With r2SCAN+rVV10, we obtain for the etch step CCl4(g) → CCl3 (near the surface, with no covalent bond to it) + Cl (on 1 Zn), where the CCl3 is held as a cation (CCl4 breaking its C-Cl bond) on zinc blende ZnS(110), unpassivated (simulation cell with a 1.22 nm² cross-section parallel to the surface) (remark: the saddle may be that of another motion) a TS Bader partial charge on the reacting Zn atom of 1.02 e, a TS Bader partial charge on the reacting S atom of -0.91 e, a TS Bader partial charge on the reacting C atom of 0.45 e and a TS Bader partial charge on the reacting Cl atom of -0.62 e.